Computed values

We ran DD-PBE0 on HSE06 geometries on Al on Sn's site next to Zn on Sn's site in rutile SnO2 in P42/mnm (charge -2, spin 1/2, about Cs symmetry, nucleus: Sn with 6 O at 2.06 to 2.10 Å, 3.56 Å from the atom with the most spin) (remark: the isotropic part lacks core polarization) and found that its Fermi contact term of the ¹¹⁹Sn hyperfine interaction is 17.7 MHz and its ¹¹⁹Sn dipolar hyperfine coupling T (A∥ = a_iso + 2T) is -0.46 MHz.